First-principles data

compound  symmetry  system  theory  remark  result
LiFeSn2O6  C2/c  Cd substituting for Fe, 1 in 4  r²SCAN  not the ground state  lattice constant a 11.45 Å; lattice constant b 7.660 Å; lattice constant c 5.989 Å; mean distance from the doped site to its 6 nearest neighbours 2.262 Å; change in volume per atom 1.409 %
CuSO4  P-42c, no. 112  -  PBEsol  -  lattice constant a 4.695 Å; lattice constant c 7.171 Å